Simulation summary

CaB2C (P42/mbc) | DFT (r2SCAN) | interband ε2 (3 eV): 4.4 | interband ε2 (5 eV): 3.6
Hf3Mn2Ni (P4/mmm) | DFT (r2SCAN) | interband ε2 (0.5 eV): 33 | interband ε2 (0.75 eV): 40 | interband ε2 (1 eV): 40 | interband ε2 (1.25 eV): 35 | interband ε2 (1.5 eV): 28 | interband ε2 (2 eV): 17